DFT results

Q: What does vdW-DF-cx give for Ni3 Sn2 Zn3 (Pmm2)?
A: The density of states within about 0.2 eV of the Fermi level is 0.433 states/eV per atom.

Q: What does PBEsol give for Au1 Ta3 (Pm-3n) (same cell size and shape as V3Au)?
A: The density of states within about 0.2 eV of the Fermi level is 0.961 states/eV per atom.

Task: estimate the PBE result for Fe2Pt3Ni3 (P-4m2).
Answer: density of states within about 0.2 eV of the Fermi level 0.781 states/eV per atom, spin polarisation near the Fermi level -56.94 % and largest spin moment on one atom 3.146 μB

Q: What does PBE give for NiCoAl (F-43m)?
A: The density of states within about 0.2 eV of the Fermi level is 1.547 states/eV per atom, the mean Fermi velocity is 1.784 10⁵ m/s, the spin polarisation near the Fermi level is -67.07 % and the largest spin moment on one atom is 0.892 μB.

Q: What does r2SCAN give for Hg4 S2 Se1 Te1 (Pmmm)?
A: The density of states within about 0.2 eV of the Fermi level is 0.419 states/eV per atom.

Q: What does WC give for Ca1 In2 Si2 (P4mm) ((001)-plane biaxial strain: +2%, cell clamped out of plane)?
A: The density of states within about 0.2 eV of the Fermi level is 0.212 states/eV per atom.

Q: What does r2SCAN give for Rh1 Ru1 (R-3m)?
A: The density of states within about 0.2 eV of the Fermi level is 0.969 states/eV per atom and the mean Fermi velocity is 6.427 10⁵ m/s.

Q: What does r2SCAN give for rock-salt YAs?
A: The density of states within about 0.2 eV of the Fermi level is 0.077 states/eV per atom.

Q: What does r2SCAN give for Bi1 Co1 Cu1 Sn1 (P3m1)?
A: The density of states within about 0.2 eV of the Fermi level is 0.586 states/eV per atom and the mean Fermi velocity is 5.151 10⁵ m/s.

Task: estimate the PBEsol result for bcc Ag.
Answer: density of states within about 0.2 eV of the Fermi level 0.279 states/eV per atom, mean Fermi velocity 13.75 10⁵ m/s and energy relative to the R-3m structure 29.50 meV/atom

Q: What does r2SCAN give for Co1 Ti1 (P-3m1) (same cell size and shape as CoAl)?
A: The density of states within about 0.2 eV of the Fermi level is 1.161 states/eV per atom, the spin polarisation near the Fermi level is -52.33 % and the largest spin moment on one atom is 1.990 μB.

Q: What does PBE give for Nb1 O3 Pb1 (Pm-3m)?
A: The density of states within about 0.2 eV of the Fermi level is 0.395 states/eV per atom.

Q: What does PBE+D3(BJ) give for epsilon-Cu3Sn (Pmmn) (+2.4% (001) biaxial strain)?
A: The density of states within about 0.2 eV of the Fermi level is 0.252 states/eV per atom.

Q: What does PBE give for rhombohedral Ni3Se2 (R32) (-1.5% (0001) biaxial strain)?
A: The density of states within about 0.2 eV of the Fermi level is 0.432 states/eV per atom, the energy relative to the unstrained cell is 5.450 meV/atom and the mean in-plane stress, positive in tension is -3.769 GPa.

Q: What does PBEsol give for Hf1 Si4 Ta1 Ti2 (Pmmm)?
A: The density of states within about 0.2 eV of the Fermi level is 0.571 states/eV per atom.

Task: estimate the PBEsol result for a two-dimensional crystal of Hf1 Te2 (+2% equibiaxial in-plane strain) (remark: doubtful).
Answer: density of states within about 0.2 eV of the Fermi level 0.175 states/eV per atom